DFT results

Au2Se2BrCl (space group P1); DFT-LDA (remark: doubtful: it includes the strain energy of another functional's geometry); E_mix (ref. AuSeCl and AuSeBr, both P-1): 0.233 meV/atom